| crystal | space group | theory | remark | undoped Seebeck coefficient α at 600 K (scattering rate ∝ DOS) [μV K⁻¹] | undoped Seebeck coefficient α at 900 K (scattering rate ∝ DOS) [μV K⁻¹] |
|---|---|---|---|---|---|
| GePdS<sub>2</sub>Se | C2/m | r2SCAN+SOC | The undoped crystal's own electrons and holes change the coefficient by 10 μV/K or more up to 10¹⁸ per cm³ at 900 K, and the second set's often at heavier doping and lower temperature too. Those values hang on the gap, and on giving electrons and holes the same relaxation time. r2SCAN usually makes a gap too narrow. HSE06 gives these bands a gap of 2.03 eV | -622 | -452 |